Simulation summary

A neutral In-on-Al antisite defect (In(Al)) in indium gallium aluminum phosphide InGa3Al2P6 (space group C2) (36-atom simulation cell, with respect to the elemental phases) was studied in r2SCAN+D3(BJ)-ATM (remark: doubtful: it includes the strain energy of another functional's geometry), where its E_form equals 0.8 eV. Within r²SCAN, Pb at the Ta position (Pb(Ta)) in tantalum iridium silicide TaIrSi (space group Pnma) (substituted fraction x = 1/8) is found to have an average DOS within approximately ±0.4 eV of the Fermi level of 0.352 states/eV per atom. Within PBEsol, the (11-20) surface plane of nickel tin antimonide Ni2SnSb (space group P-6m2) (film thickness 3.9 Å) is found to have a surface energy σ of 1.1 J m-2. Within r²SCAN, the (001) surface of Sr3Cu2Sn4 (space group C2/m) (9.1 Å film) is found to have a work function of 2.8 eV.